DFT results

DFT (PBEsol) gives the NiTaO$_{4}$ (110) surface (I4$_{1}$md, tetragonal) (thickness t = 7.0 Å) a highest spin magnetic moment among all atomic sites of 0.778 μ_B.
r²SCAN+D3(BJ) gives chlorine incorporated on the sulfur sublattice in 2H-niobium disulfide (substituted fraction x = 1/16) (remark: doubtful: the cells may differ in a second way, such as a distortion that only some of them made, so their differences needn't come from the stated change) a N(E) within ~0.4 eV of E$_{F}$ of 0.556 states/eV per atom.
DFT (PBEsol) gives a neutral silicon monovacancy (site 2 of 9) in SnSi$_{3}$ (Pm, monoclinic) (24-site supercell, μ_Si at the Si-rich limit) a ΔE$_{f}$ of 0.68 eV.
r2SCAN meta-GGA gives a (100) surface slab of CaPdBi (roughly 11 angstroms thick, using the ordered phase's crystallographic axes, outermost bismuth atoms replaced by zinc) a vacuum work function of 3.51 eV.
HSE03 gives the indium(III) telluride (10$\bar{1}$1) surface (R$\bar{3}$c, rhombohedral) (thickness t = 9.2 Å) (remark: doubtful: this k-mesh is coarse for a metal) an electron affinity χ of 4.87 eV.
HSE06 hybrid DFT predicts that a neutral silicon-on-ruthenium antisite defect in Zr$_{3}$MoRu$_{2}$Si$_{3}$ (Cm, monoclinic) (relative to the pure elements, supercell of 27 atoms) (remark: doubtful: it includes the strain energy of another functional's geometry) has a ΔE$_{f}$ of 1.83 eV.
SG4 predicts that antimony incorporated on the tellurium sublattice (site 4 of 7) in Cd$_{2}$Hg$_{4}$ZnTe$_{7}$ (Cm, monoclinic) (substituted fraction x = 1/21) has an energy of substitution of 1.47 eV.
r²SCAN+D4 predicts that a neutral Ca-on-Al antisite in CaCu2Al (P63/mmc) (32-atom cell) has a N(E) within ~0.4 eV of E$_{F}$ of 0.443 states/eV per atom.